compound  space group  system  theory  remark  ΔE relative to R3̄m [meV/atom]
BaRh2Sn  Pmmn  -  MACE-MPA-0 (machine-learned potential)  -  -2.46
LaY4  I4/m  -  rVV10  doubtful: it includes the strain energy of another functional's geometry  8.10
rocksalt zinc selenide  -  -  r²SCAN  doubtful: it includes the strain energy of another functional's geometry  181.4
MnTe2  P-3m1  -  LDA  doubtful: it includes the strain energy of another functional's geometry  -7.65
CuPt-ordered InGaSb₂  R3m, no. 160  -  PBEsol+D3  doubtful: it includes the strain energy of another functional's geometry  -87.09
SrAg₃  P6₃/mmc, no. 194  -  LDA  -  -22.79
1T-NiTe2  P-3m1  -  r²SCAN  doubtful: it includes the strain energy of another functional's geometry  -30.52
BaIr  Pnma  -  MACE-MPA-0 (machine-learned potential)  -  42.40
P  Im-3m  -  LDA  doubtful: it includes the strain energy of another functional's geometry  545.3
silver bismuth telluride  R3̄m, no. 166  relaxed from P3̄m1  PET-OMAD-S (machine-learned potential)  -  0.00
MnCo₃  P6₃/mmc, no. 194  -  MEAM (force field)  -  -2.05
SnSb₃  I4/mmm, no. 139  -  LDA  doubtful: it includes the strain energy of another functional's geometry  2.44
SrIn  P6₃/mmc, no. 194  -  r2SCAN+D3(BJ)-ATM  -  61.39
vanadium monoxide  R3̄m, no. 166  relaxed from C2/m  LDA  doubtful: it includes the strain energy of another functional's geometry  1.22
PdSe  P63/mmc  -  HSE  doubtful: it includes the strain energy of another functional's geometry  -61.87
Ba₂Rh₂Zn  Immm, no. 71  -  r²SCAN  doubtful  14.39
Ba₂AuN  Cmcm, no. 63  -  GGA-PBEsol  -  -9.16
selenium disulfide  P3̄m1, no. 164  -  PET-OMat-S (machine-learned potential)  doubtful: it includes the strain energy of another functional's geometry  4.99
cesium oxide  Pnma, no. 62  -  SCAN  -  54.52
sodium bismuth sulfide  P4/mmm, no. 123  -  LDA  -  85.80
TaCo3  P63/mmc  -  SCAN  doubtful: it includes the strain energy of another functional's geometry  5.77
CsVCl₆  C2/m, no. 12  -  rev-vdW-DF2  doubtful: it includes the strain energy of another functional's geometry  12.92